Simulation summary

Crystal, Symmetry, Functional, Result
La2Te2S, Pnma, "the study of doping limits (r2SCAN+rVV10, against HSE06's band edges)", p-type doping limit above the valence-band top -0.41 eV; n-type doping limit below the conduction-band bottom -1.39 eV; higher doping limit -0.41 eV
CsBaI3, Cmcm, "the study of doping limits (r2SCAN+rVV10, against HSE06's band edges)", p-type doping limit above the valence-band top 0.71 eV
BaLa2ZnO5, I4/mcm, "the study of doping limits (r2SCAN, against HSE06's band edges)", p-type doping limit above the valence-band top 0.92 eV
As2TeSe2, P21/c, "the study of doping limits (r2SCAN+rVV10, against HSE06's band edges)", p-type doping limit above the valence-band top -0.05 eV; n-type doping limit below the conduction-band bottom 0.16 eV